DFT results

formula, system, method, remark, energy above the polar Pca2_1 film [meV per formula unit]
"Gd-doped m-Hf0.5Zr0.5O2 (P21/c), 6.25 cat% Gd, with 1.56% compensating O vacancies", "epitaxially strained to the (111) plane of the polar phase at +2% biaxial strain, in its own lowest-energy orientation, single Hf15Zr15Gd2O63 SQS", LDA, not checked against measurements, 0.7
"P42/nmc-phase ZrO2 whose cation sites are 6.25% Al and whose O sites are 1.56% vacant, the vacancies compensating the dopant", "epitaxially strained to the (111) plane of the polar phase at +1% biaxial strain, in its own lowest-energy orientation, single Zr30Al2O63 SQS", r²SCAN+rVV10, this method missed its lab check, 4.3
ZrO2 in the monoclinic P21/c phase, "in-plane lattice fixed to the polar phase's (001) plane at -1% biaxial strain, most stable orientation of this phase", HSE06 on r²SCAN+rVV10 geometries, not checked against measurements, -50.4
Ca-doped polar orthorhombic Hf0.5Zr0.5O2 (Pca2₁) with Ca on 3.12% of cation sites and charge-compensating vacancies on 1.56% of O sites, "epitaxially strained to the (111) plane of the polar phase at 0% biaxial strain, in its own lowest-energy orientation, single Zr16Hf15CaO63 SQS", r²SCAN+rVV10, not checked against measurements, 0.0
polar orthorhombic (Pca21) Hf0.5Zr0.5O2 with Y on 6.25% of the cation sites and compensating vacancies on 1.56% of the O sites, "clamped to the polar phase's (001) plane at +1% biaxial strain, in its own lowest orientation, one quasi-random Hf15Zr15Y2O63 cell", GGA-PBEsol, not checked against measurements, -5.2
"P42/nmc-phase ZrO2 whose cation sites are 6.25% Gd and whose O sites are 1.56% vacant, the vacancies compensating the dopant", "epitaxially strained to the (001) plane of the polar phase at 0% biaxial strain, in its own lowest-energy orientation, single Zr30Gd2O63 SQS", LDA, the same calculation in r2SCAN+rVV10 missed its lab check, -6.9
monoclinic ZrO2 (P21/c) alloyed with Ti at 6.25% of the metal sites, "epitaxially strained to the (001) plane of the polar phase at -3% biaxial strain, in its own lowest-energy orientation, single Zr30Ti2O64 SQS", LDA, not checked against measurements, -34.1
"Sc-doped m-ZrO2 (P21/c), 6.25 cat% Sc, with 1.56% compensating O vacancies", "epitaxially strained to the (001) plane of the polar phase at +1% biaxial strain, in its own lowest-energy orientation, single Zr30Sc2O63 SQS", r²SCAN, not checked against measurements, -46.1
polar orthorhombic (Pca21) Hf0.5Zr0.5O2 with Ti on 6.25% of the cation sites, "clamped to the polar phase's (111) plane at -2% biaxial strain, in its own lowest orientation, one quasi-random Hf15Zr15Ti2O64 cell", r²SCAN+rVV10, not checked against measurements, -0.4
monoclinic (P21/c) Hf0.5Zr0.5O2 with Ge on 6.25% of the cation sites, "clamped to the polar phase's (001) plane at -1% biaxial strain, in its own lowest orientation, one quasi-random Hf15Zr15Ge2O64 cell", HSE06 on r²SCAN+rVV10 geometries, not checked against measurements, -44.3
"P42/nmc-phase ZrO2 whose cation sites are 6.25% Y and whose O sites are 1.56% vacant, the vacancies compensating the dopant", "epitaxially strained to the (111) plane of the polar phase at 0% biaxial strain, in its own lowest-energy orientation, single Zr30Y2O63 SQS", HSE06 on r²SCAN+rVV10 geometries, the same calculation in r2SCAN+rVV10 missed its lab check, 6.5
Hf0.5Zr0.5O2 in the antipolar Pbca structure with a cation-site Si doping level of 6.25%, "epitaxially strained to the (001) plane of the polar phase at -2% biaxial strain, in its own lowest-energy orientation, single Hf15Zr15Si2O64 SQS", GGA-PBEsol, not checked against measurements, -1.7
Ga-doped polar orthorhombic Hf0.5Zr0.5O2 (Pca2₁) with Ga on 6.25% of cation sites and charge-compensating vacancies on 1.56% of O sites, "epitaxially strained to the (001) plane of the polar phase at -1% biaxial strain, in its own lowest-energy orientation, single Hf15Zr15Ga2O63 SQS", GGA-PBEsol, not checked against measurements, 0.0
Ba-doped polar orthorhombic ZrO2 (Pca2₁) with Ba on 3.12% of cation sites and charge-compensating vacancies on 1.56% of O sites, "epitaxially strained to the (111) plane of the polar phase at +3% biaxial strain, in its own lowest-energy orientation, single Zr31BaO63 SQS", HSE06 on r²SCAN+rVV10 geometries, not checked against measurements, 0.0
polar orthorhombic (Pca21) HfO2 with Ba on 3.12% of the cation sites and compensating vacancies on 1.56% of the O sites, "clamped to the polar phase's (111) plane at -3% biaxial strain, in its own lowest orientation, one quasi-random Hf31BaO63 cell", GGA-PBEsol, not checked against measurements, 0.0
antipolar Pbca-Hf0.5Zr0.5O2 with 3.12% of the host cations replaced by magnesium and 1.56% of the oxygen sites left vacant to compensate, "epitaxially strained to the (111) plane of the polar phase at 0% biaxial strain, in its own lowest-energy orientation, single Zr16Hf15MgO63 SQS", r²SCAN, not checked against measurements, -8.6
Ca-doped polar orthorhombic ZrO2 (Pca2₁) with Ca on 3.12% of cation sites and charge-compensating vacancies on 1.56% of O sites, "epitaxially strained to the (001) plane of the polar phase at -1% biaxial strain, in its own lowest-energy orientation, single Zr31CaO63 SQS", HSE06 on r²SCAN+rVV10 geometries, not checked against measurements, 0.0
monoclinic HfO2 (P21/c) alloyed with Ce at 6.25% of the metal sites, "epitaxially strained to the (001) plane of the polar phase at +2% biaxial strain, in its own lowest-energy orientation, single Hf30Ce2O64 SQS", HSE06 on r²SCAN+rVV10 geometries, not checked against measurements, -83.2
"P42/nmc-phase HfO2 whose cation sites are 3.12% Mg and whose O sites are 1.56% vacant, the vacancies compensating the dopant", "epitaxially strained to the (001) plane of the polar phase at +1% biaxial strain, in its own lowest-energy orientation, single Hf31MgO63 SQS", HSE06 on r²SCAN+rVV10 geometries, "the same calculation in r2SCAN+rVV10 missed its lab check; the tetragonal cell is distorted, and is tetragonal only on average", 57.7
antipolar Pbca-Hf0.5Zr0.5O2 with 6.25% of the host cations replaced by scandium and 1.56% of the oxygen sites left vacant to compensate, "epitaxially strained to the (001) plane of the polar phase at -3% biaxial strain, in its own lowest-energy orientation, single Hf15Zr15Sc2O63 SQS", r²SCAN, not checked against measurements, -82.2
HfO2 in the antipolar Pbca structure with a cation-site Si doping level of 6.25%, "epitaxially strained to the (111) plane of the polar phase at -1% biaxial strain, in its own lowest-energy orientation, single Hf30Si2O64 SQS", GGA-PBEsol, not checked against measurements, 9.3
"P42/nmc-phase ZrO2 whose cation sites are 3.12% Sr and whose O sites are 1.56% vacant, the vacancies compensating the dopant", "epitaxially strained to the (111) plane of the polar phase at -3% biaxial strain, in its own lowest-energy orientation, single Zr31SrO63 SQS", r²SCAN+rVV10, "this method missed its lab check; the tetragonal cell is distorted, and is tetragonal only on average", -41.7
monoclinic Hf0.5Zr0.5O2 (P21/c) alloyed with Ce at 6.25% of the metal sites, "epitaxially strained to the (001) plane of the polar phase at +2% biaxial strain, in its own lowest-energy orientation, single Hf15Zr15Ce2O64 SQS", GGA-PBEsol, not checked against measurements, -73.7
"P42/nmc-phase HfO2 whose cation sites are 3.12% Sr and whose O sites are 1.56% vacant, the vacancies compensating the dopant", "epitaxially strained to the (111) plane of the polar phase at +3% biaxial strain, in its own lowest-energy orientation, single Hf31SrO63 SQS", HSE06 on r²SCAN+rVV10 geometries, "the same calculation in r2SCAN+rVV10 missed its lab check; the tetragonal cell is distorted, and is tetragonal only on average", 15.4